Task: estimate the r2SCAN+rVV10//rev-vdW-DF2 result for the reaction NH3* + F* → NH2* + HF* on Ir(100) (remark: the same calculation in rev-vdW-DF2 missed its lab check; a lower minimum lies just before the saddle).
Answer: activation energy Ea (reference: reactants adsorbed separately) 0.91 eV

Q: What does r2SCAN+rVV10 with HSE06 band edges give for Sb on the Se site (Sb_Se) in ordered GeSe₀.₂₅S₀.₇₅ [P1̄] (ordered phase of the alloy) (remark: this method missed its lab check)?
A: The highest stable defect charge state is 1 e and the lower limit of the stable charge states is -1 e.

Task: estimate the r2SCAN on HSE06 geometries result for a defect pair of Ge on the Al site and C on the O site (Ge_Al–C_O) in alpha-aluminium oxide [R3̄c] (charge +1, spin 1, about C1 symmetry, nucleus: O with 4 Al at 1.86 to 2.00 Å, 2.68 Å from the atom with the most spin).
Answer: ¹⁷O quadrupole coupling constant 2.09 MHz and spin-up minus spin-down electron count in the atom's Voronoi cell 0.046 electrons

Q: What does ωB97X-D3(BJ) give for the pre-reaction complex of the gas-phase ligand exchange IrCl₃ + SiH(CH₃)₃ → IrHCl₂ + SiCl(CH₃)₃ (spin triplet)?
A: The distance between the Si and Cl atoms that become bonded in the reaction is 3.18 Å and the MBO(Si–Cl) for the bond formed during the reaction is 0.08.

Q: What does HSE give for Rh on Ge's site in diamond-cubic Ge [Fd-3m] (in its lowest form at each charge) (remark: the spin is unsure)?
A: The ε(-/0) − Ev is 0.47 eV, the dε(0/-1)/dP, referenced to the VBM is -5 meV/GPa and the d(EC − ET)/dp, 0/-1 level is 56 meV/GPa.

Task: estimate the PBEsol on HSE06 geometries result for Pd on the Zr site (Pd_Zr) in monoclinic zirconium oxide (charge -1, spin 1/2, about C1 symmetry, nucleus: Zr with 7 O at 2.00 to 2.32 Å, 3.94 Å from the atom with the most spin) (remark: not checked against measurements).
Answer: CQ(⁹¹Zr) -30.9 MHz

Q: What does harmonic transition-state theory on RPBE//rev-vdW-DF2 give for SiCl₂N(CH₃)₂(ads) → N(CH₃)₂(ads) + SiCl₂(ads) on Mo₅Si₃(110) with Si termination?
A: The log10 kf(200 °C) in s⁻¹ is 10.4, the log10 kf(300 °C) in s⁻¹ is 11.1, the log10 kf(400 °C) in s⁻¹ is 11.5 and the base-10 logarithm of the per-site reverse rate constant in s⁻¹ at 300 °C and unit coverages is 4.6.

Task: estimate the HSE result for missing O atom near the interface of a HfSiO₄ film on Si(001) (0.7 Å into the amorphous HfSiO4 from interface 2, the lower (001) face of Si against HfSiO4, at a site bonded to 2 Hf + 1 Si, Fermi level at the VBM of Si, against O2 molecules) (remark: one site in one model; not converged with the cell's size; a lower structure may be missing; not checked against measurements).
Answer: defect formation energy E_f for q = +2 5.14 eV

Q: What does r2SCAN+rVV10 give for bare Pd(111) following bromine adsorption, 5.1 × 10¹⁴ cm⁻² Br added (surface area of 0.79 nm² per cell) (remark: its electronic state is in doubt; r2SCAN+rVV10's magnetism here may be an artefact; this method missed its lab check on level shifts)?
A: The E_vac − EF is 5.39 eV and the modification-induced work function change, ΔΦ is 0.14 eV.

Q: What does r2SCAN with a full core hole give for an O atom (neighbours Zn at 1.90 Å (which has 4 O), Zn at 1.92 Å (4 O), Zn at 2.01 Å (4 O), Zn at 2.06 Å (5 O)) in amorphous In-Zn mixed oxide with a molar In-to-Zn ratio of 1:3 (pristine, quenched model 5, 1 eV broadening, energies calibrated against the measured ZnO peak) (remark: not checked against measurements; a learned potential made the glass)?
A: The peak absorption cross section at the oxygen K edge (1st peak out of 3) is 1.27 Mb, the O K-edge XAS peak cross-section (peak 2 of 3) is 0.59 Mb and the O K-edge absorption cross section at the 3rd of 3 peaks is 0.49 Mb.

Task: estimate the r²SCAN result for a free-standing 0.59 nm diameter [111] nanowire of Mo3Si [Pm-3n] (16 atoms per repeat, as Mo12Si4) (remark: this method missed its lab check on elements' work functions; magnetic here, unlike the bulk, perhaps spuriously; counted from a Fermi level inside its gap).
Answer: electron work function 3.77 eV

Task: estimate the r2SCAN+rVV10 result for the reaction O(surface) + Br2(g) → 2 Br(surface) + 1/2 O2(g) on initially bare tetragonal SrTiO3(001), TiO2-ended, after replacing 0.8 O per nm² by 2 Br each (1.21 nm² cell) (remark: not checked against measurements).
Answer: integral reaction energy at this coverage, averaged from zero coverage -0.78 eV

Task: estimate the HSE result for Si on C's site next to Ti on Si's site in 4H-SiC [P63mc] (4H polytype, charge +3, spin 1/2, on the quasi-cubic site of C and the quasi-cubic site of Si, about Cs symmetry, nucleus: Ti with 2 Si at 2.25 to 2.29 Å and 4 C at 2.33 to 2.63 Å, part of the defect and with the most spin) (remark: not checked against measurements; the ground state is unsure).
Answer: ⁴⁷Ti quadrupolar coupling constant -71.8 MHz and electric field gradient asymmetry parameter 0.10

Q: What does DD-PBE0 on HSE06 geometries give for a defect pair of Se at a substitutional site and Se at a substitutional site (Se_Si–Se_Si) in diamond cubic silicon [Fd3̄m] (charge +1, spin 1/2, about D3d symmetry, nucleus: Si with 4 Si at 2.35 to 2.36 Å, 4.41 Å from the atom with the most spin, mean of 6 alike) (remark: probably depends on the cell's size; sensitive to the k-mesh; the isotropic part lacks core polarization)?
A: The isotropic ²⁹Si hyperfine parameter A_iso is -7.94 MHz and the anisotropic ²⁹Si hyperfine constant b (A∥ = a + 2b) is 0.05 MHz.

Task: estimate the r2SCAN+rVV10 on rescaled r2SCAN geometries result for interstitial Br (Brᵢ) in AlN₂Ti [I4₁/amd] (Br kicks out one N and occupies its site, Br₂ partial pressure of 1 bar, neglecting compound formation) (remark: not checked against measurements; the small cell strains the interstitial, raising its energy).
Answer: log₁₀ solubility of Br (Br/host atomic ratio) at 100 °C -139.2, log₁₀ solubility of Br (Br/host atomic ratio) at 400 °C -79.4 and log₁₀ solubility of Br (Br/host atomic ratio) at 800 °C -51.6

Task: estimate the PBEsol on rescaled r2SCAN geometries result for the C-H interstitial pair in metallic rhodium (Rh) [Fm3̄m] (108-site cell, pair separation 2.77 Å, 2 common host neighbours, C with 6 and H with 6 Rh neighbours) (remark: not checked against measurements).
Answer: E_bind (> 0 attractive, < 0 repulsive) -0.023 eV

Task: estimate the DD-PBE0 on HSE06 geometries result for interstitial W in zinc-blende GaAs [F-43m] (charge +1, spin 1/2, about C3v symmetry, nucleus: W with 4 Ga at 2.57 to 2.74 Å and 6 As at 2.78 to 2.89 Å, part of the defect and with the most spin).
Answer: spin-up minus spin-down electron count in the atom's Voronoi cell 0.674 electrons

Task: estimate the r2SCAN ΔSCF on HSE06 geometries result for a Hf atom (bonded to 6 O at 1.97 to 2.19 Å; 2.7 Å from the defect's centre; 1.7 Å into the monoclinic HfO2 from the interface) at interstitial H (charge +1; 0.2 Å into the monoclinic HfO2 from the interface) in a stack of interface model of monoclinic HfO₂(001) on a-SiO₂ (remark: atoms' shifts narrowly missed their lab check; one small model of the interface; the frozen core made Hf's shifts 21% too large in test molecules).
Answer: Hf 4f XPS chemical shift from the mean line inside the monoclinic HfO₂ layer of the defect-free stack 0.45 eV

Task: estimate the ωB97M-V/SMD//B3LYP-D4 with no outer waters result for [Fe(H₂O)₆]^3+ + C₅H₇NO₄^2- = [Fe(C₅H₈NO₄)(OH)(H₂O)₃]^+ + 2 H₂O (aqueous) (ligand, in any protonation state: L-glutamate) (remark: this method missed its lab check; the method's mean absolute error on like measurements is 9.3 log units).
Answer: log K for binding at 25 °C 33.8 and standard reaction free energy ΔG° at 25 °C -193.0 kJ mol⁻¹

Q: What does PBEsol on HSE06 geometries give for a defect pair of P on the N site and Ca on the Ga site (P_N–Ca_Ga) in α-gallium(III) nitride (charge 0, spin 1/2, about C3v symmetry, nucleus: Ca with 4 N at 2.18 to 2.58 Å and 1 P at 2.61 Å, part of the defect, 2.61 Å from the atom with the most spin)?
A: The eQV_zz/h for ⁴³Ca is -6.60 MHz and the spin-up minus spin-down electron count in the atom's Voronoi cell is 0.075 electrons.

Q: What does r²SCAN give for interstitial hydrogen near the interfaces of a ZrO₂/SiO₂ bilayer dielectric on Si(001) (0.7 Å into the amorphous SiO2 from interface 2, the first interface of SiO2 with ZrO2, bonded to 1 O at charge +1, bonded to 1 Zr at charge -1, Fermi level at the VBM of Si, against H2 molecules) (remark: one site in one model; the H stays a proton, with its electrons on the stack's own atoms; not checked against measurements)?
A: The defect formation energy E_f for q = 0 is 2.07 eV.

Task: estimate the r²SCAN result for Ti on the Ga site (Ti_Ga) in ordered Ga₀.₇₅Al₀.₂₅P [P4̄3m] (ordered phase of the alloy).
Answer: nearest-neighbour Ti–P distance, charge state +1 2.40 Å, Ti displacement from the ideal lattice site, charge state +1 0.02 Å, nearest-neighbour Ti–P distance, charge state 0 2.43 Å, Ti displacement from the ideal lattice site, charge state 0 0.02 Å, nearest-neighbour Ti–P distance, charge state -1 2.45 Å and Ti displacement from the ideal lattice site, charge state -1 0.01 Å

Task: estimate the r²SCAN result for a Zn atom (bonded to 3 O; to 4 O without the defect; 3.22 Å from the defect) at interstitial H (charge -1; as a hydroxyl; nearest metals Ga at 2.5 Å, Zn at 2.5 Å, Zn at 2.6 Å, Ga at 2.7 Å and In at 2.9 Å) in amorphous phase of In-Ga-Zn-O with 1:3:2 cation stoichiometry (remark: such values missed their lab check; a learned potential made the glass; metals trap two of the electrons, and in HSE06 such forms are almost never as stable as charge +1; includes a lasting rearrangement of the glass).
Answer: ⁶⁷Zn C_Q 27.2 MHz and quadrupolar asymmetry parameter ηQ 0.45

Task: estimate the r²SCAN result for an O vacancy with added H and NH2 near the interface of SiO2 on Si(001) (model 2) (0.8 Å into the Si from interface 1) (remark: one site in one model; this method missed its lab check).
Answer: Si–H interatomic distance, q = 0 1.514 Å, ν̃_harm(Si-H), charge state 0 2013 cm⁻¹, anharmonic Si-H stretch vibration wavenumber, q = 0 1932 cm⁻¹, harmonic Si-D stretch wavenumber at charge state 0 1449 cm⁻¹ and anharmonic Si-D LVM wavenumber, q = 0 1406 cm⁻¹

Task: estimate the PBEsol on HSE06 geometries result for Hg on the Ga site (Hg_Ga) in monoclinic gallia (charge +1, spin 1, on the Ga site with 6 O at a mean 2.00 Å, about Cs symmetry, nucleus: Ga with 4 O at 1.82 to 1.86 Å, 3.39 Å from the atom with the most spin, mean of 2 alike) (remark: the isotropic part lacks core polarization).
Answer: isotropic hyperfine parameter a(⁶⁹Ga) -13.7 MHz and dipolar hyperfine coupling T(⁶⁹Ga) (A∥ = A_iso + 2T) 0.98 MHz

Q: What does GGA-PBEsol give for the band of the skeletal bend at N bonded to two C and two Ru (mixed with the rock of CH3 bonded to N; symmetric Ru-N stretch of N bonded to two C and two Ru; the highest in wavenumber of 3 such; one mode per cell) at the reacting site before the step NMe2* → NMe* + CH3* (earlier: NMe2 is adsorbed alone) on clean Ru(0001) surface (in-plane cell area of 1.0 nm²) (remark: not checked against measurements)?
A: The surface-normal component of the infrared intensity per cell is 0.2 km/mol.

Q: What does RPBE//rev-vdW-DF2 give for CH3CCHCCH adsorbed on Al-terminated NiAl(100) (remark: the same calculation in rev-vdW-DF2 missed its lab check)?
A: The formation energy ΔEf with respect to gaseous CH₄ and H₂ is 5.74 eV.

Task: estimate the HSE06 on r2SCAN geometries result for an O atom (bonded to 2 In and 1 Zn; 3.66 Å from the defect) at interstitial H (charge +1; as a hydroxyl; nearest metals Zn at 2.4 Å, Zn at 2.4 Å, In at 2.6 Å, Ga at 2.7 Å and In at 2.9 Å) in amorphous phase of In-Ga-Zn-O with 5:1:6 cation stoichiometry (remark: such values missed their lab check; a learned potential made the glass).
Answer: ¹⁷O quadrupolar coupling constant C_Q 4.57 MHz

Q: What does GGA-PBEsol give for an individual Cu atom on the (100) surface of Au (remark: the same calculation in r2SCAN+rVV10 missed its lab check on barriers)?
A: The lowest-barrier direction's hop activation energy is 0.906 eV and the adatom–substrate atom exchange barrier is 0.385 eV.

Q: What does binary-encounter-Bethe (BEB) theory on G0W0 levels//ωB97X-D3(BJ) give for gaseous B(CH2Ph)Cl2 (name: (benzyl)dichloroborane) (remark: not checked against measurements)?
A: The Maxwell-averaged electron ionisation rate coefficient ⟨σv⟩ at Te = 2 eV is 6.6e-16 m³/s, the Maxwell-averaged electron ionisation rate coefficient ⟨σv⟩ at Te = 3 eV is 5.3e-15 m³/s, the Maxwell-averaged electron ionisation rate coefficient ⟨σv⟩ at Te = 5 eV is 3.4e-14 m³/s and the Maxwell-averaged electron ionisation rate coefficient ⟨σv⟩ at Te = 10 eV is 1.8e-13 m³/s.

Task: estimate the r2SCAN on r2SCAN+rVV10 geometries result for an N atom (bonded to H, C and Si; one of 2 alike) of intact adsorbed SiH2(NHtBu)2 on fluorinated m-HfO₂(1̄11) at a coverage of 18.3 F atoms nm⁻² (adsorbed at a surface density of 0.76 × 10¹⁴ per cm²) (remark: the surface is metastable, as it has a lower form; a bond of the surface opens).
Answer: ground-state QTAIM charge of N -1.59 e, QTAIM charge of N in the presence of the core hole, including the hole's charge -1.37 e, Bader electron gain ΔN of the adsorbate in response to core ionization (overestimates the transferred charge) 0.10 and initial-state N 1s CLS range over like atoms (max − min) 0.12 eV

Task: estimate the HSE06-D3(BJ) on r2SCAN+rVV10 geometries result for an individual F atom on an unsupported graphene layer without defects (remark: r2SCAN+rVV10 missed the one such barrier measured; bonds of the sheet break open; partly strain, at r2SCAN+rVV10's lattice constant).
Answer: energy at the permeation saddle point (free-atom limit taken as zero) 8.17 eV and energy relative to ½ F₂ at the transition state for passing through 8.92 eV